First-principles data

Within SCAN, orthorhombic W3Mo3B2P2 (Amm2, no. 38) (-1% biaxial strain in the (001) plane) is found to have a mean density of states in a window of roughly ±0.2 eV centred on EF of 0.498 states/eV per atom.

Within PBEsol, PbSn (Pm-3m) is found to have a mean density of states in a window of roughly ±0.2 eV centred on EF of 0.595 states/eV per atom.

Within PBE, monoclinic WMoSi4 (C2/m, no. 12) (-1% biaxial strain in the (001) plane) is found to have a mean density of states in a window of roughly ±0.2 eV centred on EF of 0.084 states/eV per atom.

fcc Ta was studied in AM05, where its mean density of states in a window of roughly ±0.2 eV centred on EF equals 1.190 states/eV per atom, its average vF equals 5.748 10⁵ m/s and its energy relative to bcc equals 265.8 meV atom⁻¹.

Cd2AgIn (F-43m) was studied in vdW-DF-cx, where its mean density of states in a window of roughly ±0.2 eV centred on EF equals 0.369 states/eV per atom and its average vF equals 12.79 10⁵ m/s.

CdI2-type FeBr2 (on the lattice of CoBr2) was studied in LDA, where its mean density of states in a window of roughly ±0.2 eV centred on EF equals 1.034 states/eV per atom, its average vF equals 1.067 10⁵ m/s, its electron spin polarization in an energy window around EF equals -100 % and its max. atomic spin moment ms equals 3.450 μ_B. Experiment gives unstrained FeBr2 (hexagonal, P-3m1) an ordered moment of 4.4 μB (for Fe, neutron diffraction).

tetragonal CsV2P2 (I4/mmm, no. 139) was studied in MS2, where its mean density of states in a window of roughly ±0.2 eV centred on EF equals 0.856 states/eV per atom.

IrNiSi2 (Pmn21) (+0.75% shear strain between [100] and [001]) was studied in MS2, where its mean density of states in a window of roughly ±0.2 eV centred on EF equals 0.160 states/eV per atom.